Computed values

Within rev-vdW-DF2, the reaction Co(CH3NC(CH2)NCH3)(Me-amd)* → Co(Me-amd)* + CH3NC(CH2)NCH3* on Si-terminated CoSi2(111) (Me-amd: N,N'-dimethylacetamidinate) (remark: the barrier may be too low, as DFT didn't follow the whole path) is found to have a length of the breaking Co-N bond in the transition state of 2.73 Å, a transition-state imaginary-mode wavenumber with immobile slab atoms, sign dropped of 75 1/cm, a net atomic Bader charges summed over the adsorbate in the transition state of -1.33 e and a zero-point energy contribution to the forward activation barrier of -0.09 eV.
Within rev-vdW-DF2, the reaction Co(iPr-amd)2* + H* → Co(iPr-amd)* + HiPr-amd* on Co/Si-terminated CoSi(100) (HiPr-amd: N,N'-diisopropylacetamidine, iPr-amd: N,N'-diisopropylacetamidinate) (remark: close to its periodic image, so may depend on the cell's size; the barrier may be far too high, as the path may not begin at the reactant's lowest pose) is found to have a length of the breaking Co-N bond in the transition state of 2.14 Å, a r(N···H) of the newly forming bond in the transition structure of 1.37 Å, a transition-state imaginary-mode wavenumber with immobile slab atoms, sign dropped of 651 1/cm, a net atomic Bader charges summed over the adsorbate in the transition state of -0.92 e and a zero-point energy contribution to the forward activation barrier of -0.05 eV.
the reaction Co(CH3CH(CH3)NCHCHNC(CH3)CH3)(iPr-dad)* → Co(iPr-dad)* + CH3CH(CH3)NCHCHNC(CH3)CH3* on Al/Co-terminated CoAl(110) (iPr-dad: 1,4-diisopropyl-1,4-diazabutadiene) was studied in rev-vdW-DF2 (remark: the barrier may be far too high, as the path may not begin at the reactant's lowest pose), where its length of the breaking Co-N bond in the transition state equals 3.08 Å, its transition-state imaginary-mode wavenumber with immobile slab atoms, sign dropped equals 110 1/cm, its net atomic Bader charges summed over the adsorbate in the transition state equals -1.59 e and its zero-point energy contribution to the forward activation barrier equals 0.05 eV.